Within PBEsol, Nb (columbium) [Im-3m] (in shear on (110) along [1-10], other stresses relaxed) (remark: past the first instability in r2SCAN) is found to have a true shear stress at a shear strain of 7% of 3.66 GPa, a true shear stress at a shear strain of 10.5% of 5.86 GPa, a true shear stress at a shear strain of 14% of 7.93 GPa, a true shear stress at a shear strain of 17.5% of 9.31 GPa, a true shear stress at a shear strain of 20% of 9.64 GPa and a true shear stress at a shear strain of 21% of 9.56 GPa.

An O atom (bonded to 2 Si at 1.61 to 1.65 Å with an angle of 148°; 2.2 Å from the defect's centre; 1.1 Å into the amorphous SiO2 from the Si/SiO2 interface at the channel's upper face) at an O vacancy (charge 0; 0.1 Å into the amorphous SiO2 from the Si/SiO2 interface at the channel's upper face) in a stack of HfO2/SiO2 on Si(001) was studied in PBEsol ΔSCF on HSE06 geometries (remark: atoms' shifts narrowly missed their lab check; one small model of the interface), where its O 1s core-electron binding energy (CEBE) minus its mean inside the amorphous SiO<sub>2</sub> on the channel's top face without the defect equals -0.59 eV, its initial-state ΔE<sub>B</sub> of O 1s relative to the mean line in amorphous SiO<sub>2</sub> on the channel's upper surface without the defect equals 0.03 eV and its final-state contribution to the O 1s core-level shift, referenced to the mean line in the defect-free amorphous SiO<sub>2</sub> on the channel's upper face equals -0.62 eV.

A C atom (bonded to 3 H and C; one of 6 alike) of intact adsorbed W(NtBu)2(NMe2)2 on clean Mo(110) surface (coverage 0.65 per nm²) was studied in RPBE ΔSCF on r2SCAN+rVV10 geometries (remark: not checked against measurements; partly dissociated, with a bond stretched by over 18%; at best metastable, as a reacted form is lower), where its core-level C 1s binding-energy shift (relative to C bonded to 3 H and C in gaseous W(NtBu)2(NMe2)2, after adding the adsorbate-free surface's work function) equals -0.92 eV.

Within ωB97X-D3(BJ), the reactant complex of the gas-phase protolysis Cu(iPr-amd) + CH3CH(CH3)OH → Cu(CH3CH(CH3)O) + HiPr-amd (singlet; HiPr-amd: N,N'-diisopropylacetamidine, iPr-amd: N,N'-diisopropylacetamidinate) is found to have a scissile Cu–N bond distance of 1.90 Å, a copper-nitrogen bond order from Mayer analysis for the bond that the reaction breaks of 0.69, a scissile H–O bond distance of 1.06 Å, a hydrogen-oxygen bond order from Mayer analysis for the bond that the reaction breaks of 0.74, a Cu–O separation for the bond created by the reaction of 1.99 Å and a Mayer bond order of the Cu–O bond formed in the reaction of 0.43.

An In atom (in CH3In; bonded to C, and to 2 N of the surface) of reacted InMe3 (split into CH3In (on N) and 2 × CH3 (on Si)) on bare (10-10) β-Si<sub>3</sub>N<sub>4</sub> (coverage 0.76 per nm²) was studied in r2SCAN ΔSCF on r2SCAN+rVV10 geometries (remark: its lab check passed, but had no case like this; its calibration, in a metal, may not carry over; other products may be lower), where its E<sub>B</sub>(In 3d5/2) (adsorbate-free surface E<sub>vac</sub> = 0, calibrated to one experimental line) equals 451.46 eV.

Within DD-PBE0 on HSE06 geometries, the La-Zn pair (La<sub>Al</sub>–Zn<sub>Al</sub>) in alpha-aluminium oxide (charge 0, spin 1/2, about C1 symmetry, nucleus: O with 4 Al at 1.85 to 1.98 Å, 2.54 Å from the atom with the most spin) is found to have an isotropic ¹⁷O hyperfine constant A<sub>iso</sub> of -5.25 MHz, an A<sub>dip</sub>(¹⁷O) (A∥ = A<sub>iso</sub> + 2A_dip) of -5.33 MHz, an oxygen-17 quadrupole coupling constant (QCC) of 2.27 MHz and a local spin population from Voronoi analysis of 0.027 electrons.

The Mn-Sn pair (Mn<sub>Ga</sub>–Sn<sub>Ga</sub>) in GaN (gallium mononitride) (charge +1, spin 2, about C1 symmetry, nucleus: Sn with 4 N at 2.02 to 2.05 Å, part of the defect, 3.27 Å from the atom with the most spin) was studied in r2SCAN on HSE06 geometries (remark: the isotropic part lacks core polarization), where its isotropic component of the tin-119 hyperfine tensor equals -44.3 MHz and its ¹¹⁹Sn dipolar hyperfine coupling T (A∥ = a<sub>iso</sub> + 2T) equals -1.78 MHz.

A Ga atom (bonded to 3 N at 1.85 to 1.99 Å; 1.9 Å from the defect's centre; 1.4 Å into the Al0.25Ga0.75N from the interface at the N face (000-1) of Al0.25Ga0.75N) at an N vacancy (charge +1; 0.8 Å into the Al0.25Ga0.75N from the interface at the N face (000-1) of Al0.25Ga0.75N) in a stack of Si<sub>3</sub>N<sub>4</sub>/Al<sub>0.25</sub>Ga<sub>0.75</sub>N stack with interfaces on the polar Al<sub>0.25</sub>Ga<sub>0.75</sub>N faces was studied in r2SCAN ΔSCF on HSE06 geometries (remark: atoms' shifts narrowly missed their lab check; one small model of the interface), where its Ga 2p binding energy shift with respect to the same atom without the defect equals 0.48 eV.

The Sc-vacancy pair (Sc<sub>Hf</sub>–V<sub>O</sub>) in baddeleyite-type hafnium dioxide (in its lowest form at each charge) was studied in r2SCAN (remark: the supercell may bias an open shell's anisotropy; not checked against measurements), where its rate of change of formation energy with (001) in-plane biaxial tensile strain at charge 0 equals 24 meV/% and its strain derivative of the defect formation energy under uniaxial tension along [100], charge state 0 equals -5 meV/%.

A Ta-for-Cd substitution (Ta<sub>Cd</sub>) in ordered Mg<sub>0.75</sub>Cd<sub>0.25</sub>Te [P-43m] (an ordered alloy) was studied in r2SCAN+rVV10 with HSE06 band edges (remark: a charge may not be stable), where its highest stable defect charge state equals 3 e.

Within harmonic transition-state theory on optB88-vdW//rev-vdW-DF2, SiH<sub>2</sub>I<sub>2</sub>* dissociation into SiHI<sub>2</sub>* and H* on the Si-terminated (112) surface of tetragonal MoSi<sub>2</sub> with 8.1 preadsorbed Cl atoms per nm² (1.24 nm² cell) (remark: the same calculation in rev-vdW-DF2 missed its lab check on clean surfaces' barriers; the layer has a lower arrangement that the search missed; the surface itself rearranges; the layer rearranges into a higher form than its reference, and a lower one may exist; may include a further rebuilding of the surface) is found to have a log₁₀ of the reaction probability per gas-surface collision at 300 °C, without blocking by the layer of -20.3.

Within rev-vdW-DF2, the H-elimination step cyclo[CCH<sub>2</sub>CHCHCCH<sub>2</sub>CHCH]* → cyclo[CCH<sub>2</sub>CHCHCCHCHCH]* + H* on an Rh(100) slab (remark: this method missed its lab check) is found to have an activation energy (E<sub>a</sub>) relative to the adsorbed reactant state of 0.54 eV.

Within r2SCAN+rVV10, the reaction Be (adatom) + Al (top layer) → Be (top layer) + Al (adatom) (incorporation of an adatom) on bare AlAs(110) (1.36 nm² cell) is found to have a mean length of the Be atom's bonds to the host (as an adatom) of 2.29 Å and a mean length of the Be atom's bonds to the host (in the top layer) of 2.20 Å.

The P-vacancy pair (P<sub>Si</sub>–V<sub>Si</sub>) in alpha-quartz silicon(IV) oxide (net spin 1 μB at charge 0 and 0 μB at charge -1, in a metastable form at charge 0) was studied in HSE06 (remark: such values missed their lab check), where its emission bandwidth at 0 K for electron capture by a center of charge 0 equals 0.84 eV and its full width at half maximum of the emission band at 0 K for hole capture at charge -1 equals 0.52 eV.

Sr/Zr co-doped rocksalt AlN with 4.17% Sr and 4.17% Zr on the cation sites (stress-free, one quasi-random Al44Sr2Zr2N48 cell) was studied in PBEsol (remark: the same calculation in r2SCAN+rVV10 missed its lab check), where its total energy relative to the wurtzite structure equals 264.1 meV per formula unit.

Zn<sub>0.67</sub>Mg<sub>0.33</sub>O with 2.08% of anion sites occupied by Se, in the layered hexagonal form held flat (stress-free, one quasi-random Zn32Mg16O47Se cell) was studied in HSE06 on r2SCAN+rVV10 geometries (remark: not checked against measurements), where its total energy relative to the wurtzite structure equals 87.9 meV per formula unit.

Within HSE06 on r2SCAN geometries, a Zn atom (bonded to 4 O; 3.54 Å from the defect) at an O vacancy holding one H (charge -1; as H on metal; the missing O was bonded to 1 In, 1 Ga and 1 Zn; nearest metals Ga at 1.8 Å, Zn at 1.9 Å, Zn at 2.5 Å, In at 2.7 Å and Ga at 3.6 Å) in non-crystalline In–Ga–Zn oxide with [In]:[Ga]:[Zn] = 2:1:2 (remark: such values missed their lab check; a learned potential made the glass; it may ionize in a larger cell; metals trap two of the electrons, and in HSE06 such forms are almost never as stable as charge +1) is found to have an electric quadrupole interaction constant C_Q(⁶⁷Zn) of 26.2 MHz.

A Ca-for-Ga substitution (Ca<sub>Ga</sub>) in monoclinic gallia (on the Ga site with 6 O neighbours at a mean 2.00 Å, net spin 1 μB at charge 0 and 0 μB at charge -1) was studied in r2SCAN (remark: this method missed its lab check), where its transition level ε(0/−1) measured from the VBM equals 0.19 eV and its transition level ε(0/−1) measured down from the CBM equals 2.83 eV.

An Os-for-Al substitution (Os<sub>Al</sub>) in AlN (aluminium nitride) (charge -2, spin 3/2, about C3v symmetry, nucleus: Os with 4 N at 2.10 to 2.21 Å, part of the defect and with the most spin) was studied in HSE06 (remark: transition-metal guests' couplings missed their lab check; much of the isotropic part may be the PAW potential's error; the PAW potential made test molecules' isotropic parts too large; the orbital term is left out, and may be large; the isotropic part lacks core polarization; in a test radical the isotropic part was over 25% off the all-electron value), where its A<sub>iso</sub>(¹⁸⁹Os) equals -15.9 MHz.

Within LAK on r2SCAN geometries, an In atom (neighbours O at 2.10, 2.19, 2.21 and 2.24 Å; H at 1.74 Å; nearest metal In at 3.33 Å; 1.74 Å from the defect) at an O vacancy holding two H (charge 0; as two H on metals; the missing O was bonded to 1 In and 2 Ga; nearest metals Ga at 2.0 Å, Ga at 2.2 Å, In at 2.7 Å, In at 3.4 Å and In at 3.6 Å) in non-crystalline In–Ga–Zn oxide with [In]:[Ga]:[Zn] = 3:1:1 (remark: such values missed their lab check, which had only other elements; a learned potential made the glass) is found to have a ¹¹⁵In quadrupole coupling C_Q (eQV_zz/h) of -228 MHz and an asymmetry parameter of the nuclear quadrupole interaction of 0.83.

the gas-phase ligand exchange Nb((CH3)3CN)(N(CH3)2)3 + SiH(CH3)3 → NbH((CH3)3CN)(N(CH3)2)2 + Si(CH3)3(N(CH3)2) was studied in PW6B95-D3(BJ)//ωB97X-D3(BJ) (remark: not checked against measurements), where its 298 K reaction enthalpy equals 36.3 kJ/mol.

F in an interstitial position (F<sub>i</sub>) in Mo<sub>2</sub>C (molybdenum hemicarbide) [Pbcn] (most stable site, F next to 3 Mo and 1 C, F taken from HF with release of H2) was studied in r2SCAN (remark: not checked against measurements), where its dissolution energy neglecting zero-point vibrations equals 3.12 eV and its ZPE-corrected solution energy equals 3.06 eV.

Within r2SCAN+rVV10, polar orthorhombic (Pca21) HfO<sub>2</sub> with Nd on 6.25% of the cation sites and compensating vacancies on 1.56% of the O sites ((111) film at +2% biaxial strain, one quasi-random Hf30Nd2O63 cell, uniform polarization reversal through the tetragonal structure) (remark: the tetragonal structure is no minimum here, so the path may pass by others; 4f levels left out) is found to have a transition-state cell volume normalised by the number of cation sites of 34.20 Å3 and a calculated E<sub>g</sub> (at the transition state) of 3.9 eV.

SiH<sub>2</sub>Cl<sub>2</sub> adsorbed on Si-terminated Mo<sub>3</sub>Si(110) precovered with 14.8 F per nm² (1.35 nm² cell) was studied in r2SCAN+rVV10//rev-vdW-DF2 (remark: the same calculation in rev-vdW-DF2 missed its lab check on clean surfaces; the surface itself rearranges; the layer rearranges into a lower form than its reference; it may split as it lands; may include a further rebuilding of the surface), where its adsorption energy E<sub>ads</sub> (negative = bound) equals -0.35 eV.